{"formula": "francium potassium tantalum oxide FrK₂TaO₄", "sg": "I4̄2m", "xc": "LDA", "volume [Å³/atom]": 20.4}
{"formula": "TiZnGa2", "sg": "P4/mmm", "xc": "r²SCAN", "phonon-limited resistivity at 300 K [μΩ cm]": 7.8}
{"formula": "Ta2W2CN3", "sg": "Pmm2", "xc": "r²SCAN", "density [g/cm³]": 15.47, "mean distance to the nearest neighbour [Å]": 2.200, "lattice constant a [Å]": 2.901, "lattice constant b [Å]": 5.806, "lattice constant c [Å]": 4.994, "mean distance from the W site to its 6 nearest neighbours [Å]": 2.204}
{"formula": "B₂CMoTa₂", "sg": "Pm", "xc": "PBEsol", "lowest optical phonon at the zone centre (negative if imaginary) [cm⁻¹]": 129.5, "electron-phonon coupling constant λ": 0.421, "electrons' mean free path at 300 K [nm]": 4.848}
{"formula": "Co2LiSn", "sg": "Fm-3m", "xc": "r2SCAN+rVV10", "theoretical band gap [eV]": 0.00}
{"formula": "SrAg₂Al₃ intermetallic", "sg": "P6/mmm", "xc": "PET-OMAD-S (machine-learned potential)", "remark": "without LO-TO splitting", "top optical phonon [cm-1]": 346}
{"formula": "RaSeSrTe", "sg": "R3m", "xc": "PBEsol", "volume [Å³/atom]": 37.1}
{"formula": "GeO₄Sr₂", "sg": "I4/mmm", "case": "+2% biaxial strain parallel to (001), zero out-of-plane strain", "xc": "PET-MAD-S 1.6 (machine-learned potential)", "energy relative to the unstrained cell [meV/atom]": 8.521, "mean in-plane stress, positive in tension [GPa]": 4.973}
{"formula": "LaLiZn₂Al intermetallic", "sg": "Imm2", "xc": "HSE06", "remark": "doubtful: it includes the strain energy of another functional's geometry", "energy of formation [eV/atom]": -0.26}
{"formula": "Mg₂ScSn intermetallic", "sg": "P4/mmm", "case": "+2.4% biaxial strain parallel to (001)", "xc": "r²SCAN", "density of states within about 0.2 eV of the Fermi level [states/eV per atom]": 0.368, "mean Fermi velocity [10⁵ m/s]": 6.578, "energy relative to the unstrained cell [meV/atom]": 10.75, "mean in-plane stress, positive in tension [GPa]": 3.168}
{"formula": "InAlN2", "sg": "P-4m2", "case": "at 6 GPa", "xc": "PBEsol", "change in volume [%]": -3.297}
{"formula": "IrRu2", "sg": "I4/mmm", "case": "on the lattice of IrPt2", "xc": "HSE06", "theoretical band gap [eV]": 0.00}